{"formula": "SnTiCdZnO6", "sg": "R3, No. 146", "xc": "DFT (LDA)", "remark": "doubtful", "harmonic mean of the directional hole effective masses [m_e]": 2.199}
{"formula": "ZnCdMg2S4", "sg": "Pm, No. 6", "xc": "WC", "harmonic mean of the directional hole effective masses [m_e]": 0.639}